{"formula": "AlNb2C MAX phase", "sg": "P63/mmc, hexagonal", "case": "(20-21) surface", "xc": "PBEsol", "E_surf [J/m^2]": 2.5}
{"formula": "V8MnBi7O32", "sg": "P1, triclinic", "xc": "r²SCAN", "cell volume per atom [Å3/atom]": 13}
{"formula": "MnNb2", "sg": "I4/mmm, tetragonal", "xc": "r²SCAN", "magnetic moment [μB/atom]": 0.0}
{"formula": "NiTiAs2", "sg": "P-3m1, trigonal", "xc": "r²SCAN", "ρ [g/cm³]": 6.85, "E_compound − E_competing phases [meV atom⁻¹]": 23, "energy of cohesion [eV atom⁻¹]": 4.44, "density of states at the Fermi level [per eV per atom]": 0.57}
{"formula": "cubic spinel Cr2CdO4", "xc": "r2SCAN+U", "formation energy per atom [eV atom⁻¹]": -2.1}
{"formula": "Ca4LaTe5", "sg": "I4/mmm", "xc": "r2SCAN+rVV10", "formation energy per atom [eV atom⁻¹]": -1.9}
{"formula": "Mn3NiO8", "sg": "R-3m, rhombohedral", "xc": "r2SCAN+U+rVV10", "shear elastic modulus [GPa]": 53, "elastic modulus (E) [GPa]": 131}
{"formula": "Tl2CO3", "sg": "C2/m", "xc": "r2SCAN+rVV10", "computed minimum direct band gap [eV]": 3.39}